First-principles data

Compound; Symmetry; Theory; Magnetic moment [μB/atom]
Gd2Co2Ru3Ga9; I4/mmm; DFT (r2SCAN); 0.0